orthorhombic Ba2PdO3 (Immm) / r²SCAN+rVV10 / E_form: -2.26 eV atom⁻¹
monoclinic AgInAl4Se8 (C2) / r2SCAN / E_form: -0.88 eV atom⁻¹
CaBi6V4O20 (P-1) / r²SCAN+U / E_form: -2.07 eV atom⁻¹
Y6RuO12 (R-3) / r2SCAN / E_form: -3.28 eV atom⁻¹